- Ga_As defect near the Al$_{2}$O$_{3}$/In$_{0.5}$Ga$_{0.5}$As(001) interface with cation termination, 2.6 Å into the In0.5Ga0.5As from interface 1, the upper cation-terminated (001) face of In0.5Ga0.5As against Al2O3, at a site bonded to 2 Ga + 2 In, Fermi level at the VBM of In0.5Ga0.5As, against α-Ga and grey As: DFT-HSE06 (remark: one site in one model; a hybrid's energy for a metal is a doubtful reference; not checked against measurements) defect formation energy E$_{f}$ for q = -2 3.38 eV
- SiHCl$_{2}$ adsorbed on Si-terminated tetragonal WSi$_{2}$(112) precovered with 4.8 CH$_{3}$ per nm², 1.24 nm² cell: optB88-vdW//rev-vdW-DF2 (remark: the same calculation in rev-vdW-DF2 missed its lab check on clean surfaces; the surface itself rearranges; the layer rearranges into a higher form than its reference, and a lower one may exist) formation energy relative to HCl(g), SiH$_{4}$(g) and H$_{2}$(g) -1.95 eV
- SiHCl$_{2}$ on the Si-terminated (10$\bar{1}$2) surface of NbSi$_{2}$ precovered with 6.5 Br/nm², 1.53 nm² cell: r²SCAN+rVV10//rev-vdW-DF2 (remark: the same calculation in rev-vdW-DF2 missed its lab check on clean surfaces; the surface itself rearranges) formation energy relative to HCl(g), SiH$_{4}$(g) and H$_{2}$(g) -1.32 eV, change in adsorption energy relative to the clean surface (positive = weaker binding) 1.26 eV
- adsorbed COH on Ir(100): RPBE//rev-vdW-DF2 (remark: the same calculation in rev-vdW-DF2 missed its lab check) formation energy relative to CH$_{4}$(g), H$_{2}$O(g) and H$_{2}$(g) 1.35 eV
- SiH2Cl adsorbed on Ni/Si-terminated NiSi(111) precovered with 1.9 Me-amd per nm², 1.54 nm² cell, Me-amd: N,N'-dimethylacetamidinate: r²SCAN+rVV10//rev-vdW-DF2 (remark: the same calculation in rev-vdW-DF2 missed its lab check on clean surfaces; the layer rearranges into a higher form than its reference, and a lower one may exist; the search may have missed a lower arrangement of the layer) formation energy relative to SiH$_{4}$(g), HCl(g) and H$_{2}$(g) -1.73 eV
- CH2OH adsorbed on Mo(110) precovered with 3.6 PF3 per nm², 1.12 nm² cell: r²SCAN+rVV10//rev-vdW-DF2 (remark: the same calculation in rev-vdW-DF2 missed its lab check on clean surfaces) formation energy relative to CH$_{4}$(g), H$_{2}$O(g) and H$_{2}$(g) 0.32 eV, change in adsorption energy relative to the clean surface (positive = weaker binding) -0.14 eV
- Cl_O defect in a-In-Zn-O (In/Zn = 1/3), at an O site originally bonded to Zn at 1.97 Å, Zn at 1.99 Å, Zn at 2.06 Å, In at 2.22 Å, Fermi level at the conduction band minimum, against ½Cl2 and ½O2: DFT-HSE06 (remark: a learned potential made the glass; not checked against measurements; one site in one model) E^f (q = +1) 1.11 eV
- Al(N(CH$_{3}$)$_{2}$)3Cl adsorbed on the Al-terminated Ni$_{2}$Al$_{3}$(10$\bar{1}$1) surface: rev-vdW-DF2 (remark: this method missed its lab check) E$_{f}$ [Al(s)/CH$_{4}$(g)/NH$_{3}$(g)/HCl(g)/H$_{2}$(g) references] 0.10 eV
- SiFI2 adsorbed on a Si-terminated ZrSi2(021) slab (axes c < a < b): RPBE//rev-vdW-DF2 (remark: the same calculation in rev-vdW-DF2 missed its lab check) energy of formation from HF(g), SiH$_{4}$(g), HI(g) and H$_{2}$(g) -2.52 eV
- Ta(CH3OH)(CH3O)3(NH) adsorbed on N-terminated ε-TaN(10-11): RPBE//rev-vdW-DF2 (remark: the same calculation in rev-vdW-DF2 missed its lab check) E$_{f}$ [Ta(s)/CH$_{4}$(g)/H$_{2}$O(g)/NH$_{3}$(g)/H$_{2}$(g) references] 0.72 eV
- SiH$_{3}$ on the Si-terminated (110) surface of Mo$_{3}$Si precovered with 4.4 Cl/nm², 1.35 nm² cell: r²SCAN+rVV10//rev-vdW-DF2 (remark: the same calculation in rev-vdW-DF2 missed its lab check on clean surfaces) formation energy ΔE$_{f}$ with respect to gaseous SiH$_{4}$ and H$_{2}$ -1.52 eV, change in adsorption energy relative to the clean surface (positive = weaker binding) -0.20 eV
- fluorine interstitial (F_i) in low-density amorphous InGaZnO$_{4}$, density 5.53 g/cc, at a site where it rests at charge -1 as a fluoride ion, with F bonded to Zn at 2.00 Å, In at 2.06 Å, Fermi level at the conduction band minimum, against ½F2: DD-PBE0 (remark: a learned potential made the glass; not checked against measurements; one site in one model) E^f (q = -1) -4.43 eV